Computed values

When orthorhombic Sr3Pd2Cu2Ge4 in Immm, no. 71 is calculated with r²SCAN, the mean Bader basin volume (Sr) is 19.1 Å³, the mean Bader basin volume (Pd) is 20.7 Å³, the mean Bader basin volume (Cu) is 21.2 Å³ and the mean Bader basin volume (Ge) is 24.1 Å³.